Task: estimate the r²SCAN+rVV10 result for In on Sb's site in stibnite Sb2S3 (Pnma) (on the 4c site with 5 S neighbours at a mean 2.70 Å).
Answer: shortest In–S separation, defect charge 0 2.48 angstrom, Δr(In) from the lattice site, q = 0 0.38 angstrom, shortest In–S separation, defect charge -2 2.87 angstrom and Δr(In) from the lattice site, q = -2 0.44 angstrom